crystal; symmetry; system; method; remark; result
the reaction Ir(cod)(Cp)* → Ir(cyclo[CCH2CH2CHCHCH2CH2CH])(Cp)* + H* on Ir(211) precovered with 5.5 H per nm²; -; 1.82 nm² cell, cod: 1,5-cyclooctadiene; harmonic transition-state theory on RPBE//rev-vdW-DF2; "an adsorbate's ring lies on the surface, and has nearly left its metal; the barrier may be far too high, as the path may not begin at the reactant's lowest pose; may be too fast, as any rise to the separated fragments isn't counted; the reactant is unbound in this method, so this means little"; "log10 of the forward rate constant in s⁻¹ (200 °C) 8.3; log10 of the forward rate constant in s⁻¹ (300 °C) 9.1; log10 of the forward rate constant in s⁻¹ (400 °C) 9.6"
rhombohedral InGaZnO4 (R3m) with Y substituting for 11.1% of the Zn (1.4×10²¹ dopants per cm³); -; Ga/Zn layer-ordered crystal, periodic neutral dopants, pristine r2SCAN cell, no SOC; r²SCAN; not checked against measurements; "band velocity relative to the undoped band's (corrected for the array's band folding, at the Fermi surface) 1; spectral weight kept by the unfolded band (at the Fermi surface) 97 %; share of the band on Y (at the Fermi surface) 1.0 %; share of the band on the replaced atom before doping (at the Fermi surface) 0.8 %"
migration of the S atom deeper into Rh at its (110) surface; -; S at 1.6 at./nm², from its strongest binding site on the surface to its strongest within 2.15 Å below it; rev-vdW-DF2; "not checked against measurements; the saddle leads to a state with a displaced host atom"; rate prefactor (300 °C) 9.5e+11 s⁻¹
(0001)-oriented AlN with NH2 (θ = 0.75) and NH3 (θ = 0.25) preadsorbed on separate top Al atoms, plus HCl adsorbed at an areal density of 8.0 × 10¹⁴ cm⁻²; -; lateral cell area of 1.00 nm²; r2SCAN+rVV10; the polar slab has an unscreened field; highest occupied level of the slab's upper half (relative to vacuum) -6.23 eV
interstitial F at the coherent interface of C54 TiSi2(001) with O-terminated α-quartz SiO2(0001); -; interfacial area of 0.59 nm² per solute, 1:1 surface-cell matching, rotated 0.1°, strains of -2.9% and -3.4% applied to SiO2, a the shortest and c the longest lattice axis; r²SCAN; "not checked against measurements; an idealized interface, with no sites tried inside the SiO2; the fracture surfaces are metastable; the host has moments that may be an artifact; the conductor would break within itself first; the bare oxygen-rich face may have a lower form"; free-surface segregation energy from an interstitial site in bulk TiSi2 (negative if bound) (solute on the TiSi2 fracture surface) -5.58 eV
wz-ZnS with a cation-site Cd concentration of 16.7%; -; relaxed lattice parameters and positions (zero stress), one Zn40Cd8S48 SQS, no configurational averaging; HSE06; not checked against measurements; "static permittivity perpendicular to c (at fixed strain) 8.24; static permittivity along c (at fixed strain) 8.78; optical permittivity perpendicular to c 5.09; optical permittivity along c 5.18"
m-ZrO2; -; Sr–Ta complex (SrZr–TaZr), charge -2, spin 1/2, about C1 symmetry, nucleus: O with 1 Ta at 1.95 Å, 1 Zr at 1.98 Å and 1 Sr at 2.29 Å, 1.95 Å from the atom with the most spin; HSE06; -; "principal ¹⁷O hyperfine value (smallest in size) -1.36 MHz; principal ¹⁷O hyperfine value (middle in size) 2.27 MHz; principal ¹⁷O hyperfine value (largest in size) 4.92 MHz; core-polarization part of the isotropic ¹⁷O hyperfine coupling -0.74 MHz"
Al3Sc; Pm-3m; randomly placed Ga atoms on Al sites, 25.0 per 100 lattice sites, or 33% of the Al sites; PBEsol; -; "density 4.18 g/cm³; volume change from the perfect crystal with as many sites (uncertain by 0.5 points or more) -1.2 %"
F_i near the a-HfO2/a-In3GaZn2O8 interface; -; 0.6 Å deep in the amorphous HfO2 measured from interface #2, number of Hf bonds 1 for charge +1 e and 2 for charge -1 e; TASK; "one site in one model; includes a wider rearrangement of the stack; involves a charge at which the stack's own anions bond to each other; not converged with the cell's size; the same calculation in HSE06 missed its lab check"; effective correlation energy U (charge 0) -0.14 eV
Be/Hf co-doped zinc-blende GaN (4.17% Be and 4.17% Hf, as fractions of cation sites); -; relaxed lattice parameters and positions (zero stress), one Ga44Be2Hf2N48 SQS, no configurational averaging; r²SCAN; not checked against measurements; energy relative to the wurtzite phase 25.2 meV per formula unit
a-In-Ga-O (cation ratio In:Ga = 2:1); -; "In atom (with a share of the trapped electrons; neighbours O at 2.17, 2.17, 2.24, 2.27 and 2.33 Å; H at 2.38 Å; nearest metal In at 3.09 Å; 1.96 Å from the defect) at an O vacancy holding one H (charge -1; as H on metal; the missing O was bonded to 2 In and 2 Ga; nearest metals In at 1.6 Å, In at 2.0 Å, Ga at 2.2 Å, Ga at 3.0 Å and Ga at 3.3 Å)"; HSE06 ΔSCF on r2SCAN geometries; "not checked against measurements; a learned potential made the glass; it may ionize in a larger cell; metals trap two of the electrons, and in HSE06 such forms are almost never as stable as charge +1; includes a lasting rearrangement of the glass; without the cell's charged background, about 0.2 eV higher per unit of positive charge"; core-level In 3d binding-energy shift (relative to its element's mean in the defect-free film) -0.54 eV
α-quartz SiO2; -; Hf–Zr complex (HfSi–ZrSi), charge -1, spin 1/2, about C1 symmetry, nucleus: Si with 4 O at 1.58 to 1.63 Å, 5.16 Å from the atom with the most spin; HSE06; "a lower, rearranged state exists; the isotropic part lacks core polarization"; "principal ²⁹Si hyperfine value (smallest in size) -9.80 MHz; principal ²⁹Si hyperfine value (middle in size) -9.89 MHz; principal ²⁹Si hyperfine value (largest in size) -12.0 MHz"
monolayer MoS2 capped with amorphous HfO2; -; "O atom (bonded to 1 O at 1.46 Å and 2 Hf at 2.25 to 2.26 Å; 0.0 Å from the defect's centre; 1.5 Å into the amorphous HfO2 from the interface) at an O dangling bond (backed by three Hf) (charge +1; 1.5 Å into the amorphous HfO2 from the interface) in a stack"; HSE06 ΔSCF on HSE06+D3(BJ) geometries; "atoms' shifts narrowly missed their lab check; one small model of the interface; the defect has rebonded away from its first site"; core-level O 1s binding-energy shift (relative to the same atom without the defect) 1.59 eV
MgO; Fm-3m; Sn on Mg's site, net spin 1 μB at charge +1 and 0 μB at charge 0; HISS; "one charge is never the lowest (negative U); such barriers missed their lab check, and real ones can be far lower"; "Marcus capture barrier (electron capture at charge +1) 0.24 eV; Marcus capture barrier (hole capture at charge 0) 2.11 eV"
hydroxylated monoclinic HfO2(001) surface (7.6 bridging OH/nm²); -; "surface O atom (bonded to 2 Hf, and to C of the adsorbate; accepting an H bond from O; 0.1 Å below the adsorbate-free surface's top heavy atom) beside intact adsorbed hexafluoroacetylacetone (enol), surface coverage 0.95 nm⁻²"; r2SCAN ΔSCF on r2SCAN+rVV10 geometries; "its lab check passed, but had no case like this; at best metastable, as a reacted form is lower"; "core-level O 1s binding energy (from the vacuum level of the adsorbate-free surface, calibrated to one measured line) 537.06 eV; core-level O 1s binding-energy shift (relative to the substrate's own line) 1.76 eV; initial-state part of the O 1s shift (relative to the substrate's own line) 1.14 eV; final-state (screening) part of the O 1s shift (relative to the substrate's own line) 0.62 eV"
amorphous In-Ga-Zn oxide (In:Ga:Zn = 1:3:2); -; "Ga atom (bonded to 4 O; 2.78 Å from the defect) at interstitial H (charge +1; as a hydroxyl; nearest metals Zn at 2.3 Å, In at 2.6 Å, Ga at 2.8 Å, Zn at 2.9 Å and Ga at 2.9 Å)"; r²SCAN; "not checked against measurements; a learned potential made the glass; includes a lasting rearrangement of the glass; without the cell's charged background, about 0.2 eV higher per unit of positive charge; with the core hole its sign may differ"; "initial-state Ga 1s binding-energy shift (relative to its element's mean in the defect-free film) 0.20 eV; initial-state Ga 1s binding-energy shift (relative to the same atom without the defect) 0.01 eV"
hydroxylated wurtzite ZnO(0001), with 5.6 bridging OH per nm²; -; band of the O-H stretch of weakly hydrogen-bonded OH bonded to three Zn (one mode per cell) at the reacting site after the step O-H* + SiMe3(NMe2) → O-SiMe3* + HNMe2, 1.1 nm² cell; PBEsol; "the slab has an unscreened polarization field; the product may have lower forms"; mean length of the stretching bonds 0.973 Å
monoclinic P21/c Hf0.5Zr0.5O2 co-doped with Y (6.25%) and Ta (6.25%) on the cation sublattice; -; lattice-matched to the polar phase's (001) plane under 0% biaxial strain, own minimum-energy orientation, cation disorder from a single Hf14Zr14Y2Ta2O64 SQS; PBEsol; not checked against measurements; energy relative to the polar Pca21 film -44.4 meV per formula unit
Ru(acac)2(CO)2* ⟶ Ru(acac)2(CO)* + CO* over Ru(0001) at a precoverage of 13.2 Al nm⁻²; -; 1.59 nm² cell, acac: acetylacetonate; harmonic transition-state theory on optB88-vdW//rev-vdW-DF2; "the same calculation in rev-vdW-DF2 missed its lab check on clean surfaces' barriers; the surface itself rearranges; the barrier may be far too high, as the path may not begin at the reactant's lowest pose; the search may have missed a lower arrangement of the layer; may be too fast, as any rise to the separated fragments isn't counted"; "log10 of the forward rate constant in s⁻¹ (200 °C) -2.5; log10 of the forward rate constant in s⁻¹ (300 °C) 0.3; log10 of the forward rate constant in s⁻¹ (400 °C) 2.2"
C_2O≡Si• near the interface of SiO2 on 3C-SiC(001); -; 0.7 Å into the 3C-SiC from interface 1; HSE06; "one site in one model; this method missed its lab check"; isotropic Si-29 hyperfine coupling of the atom with the most spin (charge state 0) -781.8 MHz
gas-phase ligand-exchange reaction SiHCl(CH3)2 + SiH4 → SiH2ClCH3 + SiH3CH3; -; -; CCSD(T)//ωB97X-D3(BJ); not checked against measurements; reaction enthalpy at 298 K 11.7 kJ/mol
amorphous Al2O3 with 7.2 F per nm²; -; ligand transfer F* + Zn(C2H5)2 → C2H5* + ZnF(C2H5), which hands C2H5 to a top Al atom (originally bonded to 2 O and 2 F), 1.11 nm² cell; transition-state theory on HSE06-D3(BJ)//r2SCAN+rVV10; "r2SCAN+rVV10 missed its lab check on barriers; one patch of a glass that a learned potential made; the products lie above the transition state; the surface is metastable, as it has a lower form; this method's largest rise lies between other states"; "log10 of the rate of crossing the barrier in s⁻¹ (from the gas at 1 Torr, per free site, 150 °C) 3.0; log10 of the rate of crossing the barrier in s⁻¹ (from the gas at 1 Torr, per free site, 250 °C) 2.4; log10 of the rate of crossing the barrier in s⁻¹ (from the gas at 1 Torr, per free site, 350 °C) 2.0; log10 of the rate constant of crossing the barrier in s⁻¹ (from the adsorbed state, 150 °C) 6.4; log10 of the rate constant of crossing the barrier in s⁻¹ (from the adsorbed state, 250 °C) 7.5; log10 of the rate constant of crossing the barrier in s⁻¹ (from the adsorbed state, 350 °C) 8.3"
bare CoSi2(111), ending in a Si-Co-Si trilayer; -; ordered monolayer of the thiol C8H18S (R-SH → RS* + ½ H2, R = octyl), surface density 4.1 molecules per nm², 2 in each cell; rev-vdW-DF2; "this kind of calculation missed its lab check; such changes were mostly too negative"; change in work function on coating -1.78 eV
HfN; Fm-3m, cubic; Zr dopant at an Hf lattice site, cation-plane coherent TB on (111),; r²SCAN; -; "Bader charge of Zr (on the site nearest the fault plane) 1.66 e; distance from Zr to its nearest atom (on the site nearest the fault plane) 2.335 Å; Bader charge of Zr (far from the fault) 1.82 e; distance from Zr to its nearest atom (far from the fault) 2.305 Å; relaxation volume (far from the fault) 0.9 Å³"
wz-BeO with a cation-site Zn concentration of 16.7%; -; zero stress, single Be40Zn8O48 SQS, lowest-energy unconstrained switching path found, 48 f.u. reversed; HSE06 on r2SCAN+rVV10 geometries; -; calculated band gap (at the transition state) 6.47 eV
bare GaAs(110) following chlorine adsorption, 4.4 × 10¹⁴ cm⁻² Cl added; -; reaction 1/2 Cl2(g) → Cl(surface), lateral cell area of 1.35 nm²; rev-vdW-DF2//r2SCAN+rVV10; "r2SCAN+rVV10 missed its lab check on metals; a rebuilt layer, which a real surface needn't reach"; mean reaction energy (from 3.0 per nm² up to this coverage) -1.54 eV
zircon-type ZrSiO4; -; Re on the Zr site (ReZr); r²SCAN; -; "Bader charge of the Re atom (defect charge +3) 3.10 e; Bader charge of the Re atom (defect charge +2) 2.92 e; Bader charge of the Re atom (defect charge +1) 2.68 e; Bader charge of the Re atom (defect charge 0) 2.37 e; Bader charge of the Re atom (defect charge -1) 1.92 e; Bader charge of the Re atom (defect charge -2) 1.32 e"
Si22C22O33H66 supercell representing low-k OSG (SiCOH) with one terminal methyl per Si; -; reaction Si-CH3 + CH3OH → Si-OCH3 + CH4 of one molecule with one Si-CH3 bond, lowest among the bonds of this kind examined; rev-vdW-DF2 on r2SCAN+rVV10 geometries; "the same calculation in r2SCAN+rVV10 missed its lab check on reaction energies; the glass is a bond-switching model"; reaction energy (from the free gas and the empty glass, with the by-product removed to the gas, negative if favourable) -1.30 eV
a Si dangling bond (backed by two O and one Si) near the interface of SiO2 on Si(111); -; 1.4 Å into the amorphous SiO2 from interface 1, total charge +1, reaction: Si-H → bare Si + H in a nearby bond; r²SCAN; "one path at one site in one model; the same calculation in HSE06 missed its lab check"; reverse barrier 0.43 eV
a-Ga-Zn-O (cation ratio Ga:Zn = 5:1); -; "Ga atom (bonded to 4 O; 2.93 Å from the defect) at an O vacancy holding one H (charge +1; as H on metal; the missing O was bonded to 3 Ga; nearest metals Ga at 1.6 Å, Ga at 2.0 Å, Ga at 3.0 Å, Ga at 3.1 Å and Zn at 3.3 Å)"; HSE06 on r2SCAN geometries; "such values missed their lab check; a learned potential made the glass; includes a lasting rearrangement of the glass"; quadrupole coupling C_Q of ⁷¹Ga -18.5 MHz
Si; -; Mg interstitial (Mg_i), charge +1, spin 1/2, about Td symmetry, nucleus: Si with 4 Si at 2.36 Å, 4.73 Å from the atom with the most spin, mean of 4 alike; PBEsol on HSE06 geometries; "probably depends on the cell's size; sensitive to the k-mesh"; net spin on the atom (in its Voronoi cell) 0.005 electrons
PtAl2; Fm-3m, cubic; isolated [110] wire in vacuum, 1.46 nm in diameter,, 41-atom Al27Pt14 repeat unit; r²SCAN; -; "mean change in bond length on relaxing from the ideal cut -1.7 %; largest distance between nuclei across the wire 13.4 Å"